1. Sr2Al2O5 (space group Ima2): DFT (r2SCAN) formation energy -3.21 eV atom⁻¹
2. Ti2SbTe2 (space group R-3m): DFT (PBE) formation energy -0.55 eV atom⁻¹
3. LuSi (space group Cmcm): DFT (r2SCAN) formation energy -0.85 eV atom⁻¹
4. SrCo2Ge2 (space group I4/mmm): DFT (PBE) formation energy -0.42 eV atom⁻¹
5. La9Rh2Si2P7 (space group I4/mmm): DFT (r2SCAN) formation energy -1.58 eV atom⁻¹
6. LaAl2Si2 (space group P-3m1): DFT (PBE) formation energy -0.41 eV atom⁻¹
7. Hg3SeS3 (space group P-1): r²SCAN+rVV10 formation energy -0.13 eV atom⁻¹
8. TaRhSn (space group F-43m): DFT (r2SCAN) formation energy -0.52 eV atom⁻¹
9. NaHfReH6 (space group F-43m): DFT (r2SCAN) formation energy -0.35 eV atom⁻¹
10. Pb2SbTe2 (space group R-3m): r²SCAN+rVV10 formation energy -0.34 eV atom⁻¹
11. LaPtGe (space group P-62m): DFT (r2SCAN) formation energy -1.18 eV atom⁻¹
12. KPdF3 (space group Pm-3m): DFT (r2SCAN) formation energy -2.04 eV atom⁻¹